First-principles data

## amorphous HfO2 with 6.7 F per nm², reaction MoO2Cl2 → MoO2Cl* + Cl* at a full inhibitor layer of (dimethylamino)trimethylsilane (bound by SiMe3(NMe2) + F* → C2H6N* + SiC3H9F; 2.5 per nm²), less one molecule per cell,, 1.19 nm² cell, gas at 10 Pa
transition-state theory on r²SCAN+rVV10 results
remark: not checked against measurements; one patch of a glass that a learned potential made; the product can fall back, so it assumes a further step that takes 1 s; the slab has a lower form; with estimated vibrations
log10 of the net rate per site in s⁻¹ at 250 °C, ignoring competing reactions: -3.1
log10 of the net rate per site in s⁻¹ at 400 °C, ignoring competing reactions: -5.3
log10 of the net rate per site in s⁻¹ at 550 °C, ignoring competing reactions: -6.7

## clean TiN(100), MoCl5 adsorbed on a full inhibitor layer of 1-octanethiol (bound by OctSH → C8H17S* + ½ H2; 5.6 per nm²), less one molecule per cell,, surface cell area 1.78 nm²
r²SCAN+rVV10 results
remark: not checked against measurements; the adsorbed precursor is ionized, so this holds only at about one per cell; the reference layer relaxed to a lower form
molecular adsorption energy (negative if bound): -0.99 eV

## non-crystalline SiO$_2$ with 4.1 surface OH groups per square nanometer, reaction O-[C3H9Si]* + Mn(iPr-amd)2 → O-Mn(iPr-amd)* + [C3H9Si]iPr-amd (Mn(iPr-amd)2 = bis(N,N'-diisopropylacetamidinato)manganese) at a full inhibitor layer of (dimethylamino)trimethylsilane (bound by SiMe3(NMe2) + H* → SiC3H9* + C2H7N; 2.8 per nm²), less one molecule per cell,, surface cell area 1.45 nm²
r²SCAN+rVV10 results
remark: an unconfirmed saddle; one patch of a glass that a learned potential made; the slab has a lower form
length of the reacting Si–N bond in the transition-state structure: 2.54 Å
length of the reacting Mn–O bond in the transition-state structure: 3.27 Å
length of the reacting Si–O bond in the transition-state structure: 1.85 Å
min of the two reacting Mn-N distances at the TS: 2.13 Å
longer reacting Mn-N distance at the transition state: 2.16 Å